{"formula": "orthorhombic SrAu2", "sg": "Imma, No. 74", "xc": "r2SCAN+rVV10", "elastic shear modulus [GPa]": 23, "elastic modulus (E) [GPa]": 62}
{"formula": "rutile-type ZrO2", "sg": "P42/mnm", "xc": "HSE", "net spin moment [μB/atom]": 0.00}
{"formula": "tetragonal Ta2MoIr (100)", "sg": "P42/mmc, No. 131", "xc": "r²SCAN", "adsorption energy of intact CH4 (r²SCAN) [eV]": -0.16}
{"formula": "RuCu48Sn15", "sg": "Fmm2", "xc": "r²SCAN", "mass density [g/cm3]": 9.19, "signed distance to the hull of all other phases (positive above) [meV atom⁻¹]": 60, "cohesive energy E_c [eV atom⁻¹]": 3.73, "DOS at the Fermi level [per eV per atom]": 0.31}
{"formula": "tetragonal BaZn11", "sg": "I41/amd, No. 141", "xc": "r²SCAN", "cell volume per atom [Å^3/atom]": 16.5}
{"formula": "rhombohedral Zr2Nb2C3", "sg": "R-3m, No. 166", "xc": "r²SCAN", "mass density [g/cm3]": 7.08, "signed distance to the hull of all other phases (positive above) [meV atom⁻¹]": 20, "cohesive energy E_c [eV atom⁻¹]": 7.53, "DOS at the Fermi level [per eV per atom]": 0.24}
{"formula": "trigonal ZrCu6Si2", "sg": "P-3m1, No. 164", "xc": "r²SCAN", "computed E_g [eV]": 0.00}
{"formula": "tetragonal PbZrO4 (001)", "sg": "I41/a, No. 88", "xc": "r²SCAN", "ionization potential [eV]": 7.45}
{"formula": "monoclinic FeNbTe3", "sg": "P21/m, No. 11", "xc": "r2SCAN+rVV10", "formation energy from the elements [eV atom⁻¹]": -0.36}
{"formula": "rhombohedral CaY3Ir8", "sg": "R3m, No. 160", "xc": "r²SCAN", "mass density [g/cm3]": 14.31, "signed distance to the hull of all other phases (positive above) [meV atom⁻¹]": -2, "cohesive energy E_c [eV atom⁻¹]": 6.75, "DOS at the Fermi level [per eV per atom]": 0.74}
{"formula": "monoclinic Rb2(SeH)I", "sg": "P21/m, No. 11", "xc": "r2SCAN+rVV10", "compression modulus [GPa]": 12}
{"formula": "SrNi5P2", "sg": "Immm", "case": "(110) surface", "xc": "r²SCAN", "specific surface energy [J/m²]": 1.28}
{"formula": "tetragonal MgSnSb2", "sg": "I-42d, No. 122", "xc": "HSE", "net spin moment [μB/atom]": 0.00}
{"formula": "cubic ZrTaCo4 (210)", "sg": "F-43m, No. 216", "xc": "r²SCAN", "specific surface energy [J/m²]": 2.55}
{"formula": "monoclinic BiSbTe3", "sg": "P2/m, No. 10", "xc": "r2SCAN+rVV10", "cell volume per atom [Å^3/atom]": 34.0}
{"formula": "monoclinic CuCrP2Se6 (copper chromium selenophosphate)", "sg": "C2/c, No. 15", "xc": "r2SCAN+rVV10", "remark": "the magnetic order is undecided", "maximum local magnetic moment [μ_B]": 2.92, "saturation magnetisation μ_0M_s [T]": 0.00, "energy by which FM order is favored over the best competing order [meV per magnetic atom]": 0.0}
{"formula": "orthorhombic HfGeTe3", "sg": "Pnma, No. 62", "case": "temperature: 300", "xc": "a constant relaxation time in r2SCAN with spin-orbit coupling", "undoped Seebeck coefficient at 300 K [μV K⁻¹]": -70}
{"formula": "Zn2SiO4", "sg": "I-42d", "case": "interstitial P", "xc": "the study of a defect (r2SCAN, against HSE06's band edges)", "defect formation energy E_f (E_F at midgap, most favorable chemical potentials) [eV]": 3.78, "energy to form the interstitial from its elemental reservoir at a mid-gap Fermi level [eV]": 3.15}
{"formula": "monoclinic Bi11NiF36 (201)", "sg": "C2, No. 5", "xc": "GGA-PBEsol", "specific surface energy [J/m²]": 0.41}
{"formula": "tetragonal IrIn3 (100)", "sg": "P42/mnm, No. 136", "xc": "RPBE", "specific surface energy [J/m²]": 0.55}
{"formula": "rhombohedral Li6Si (0001)", "sg": "R-3m, No. 166", "xc": "r²SCAN", "specific surface energy [J/m²]": 0.61}
{"formula": "orthorhombic Zr3IrS", "sg": "Cmcm, No. 63", "xc": "r²SCAN", "computed E_g [eV]": 0.00}
{"formula": "cubic BaRh4Sb12", "sg": "Im-3, No. 204", "xc": "r2SCAN+rVV10", "average energy of a set of vacancies [eV]": 0.86}
{"formula": "BiIr2O6", "sg": "P-31m", "xc": "r²SCAN", "formation energy from the elements [eV atom⁻¹]": -0.94}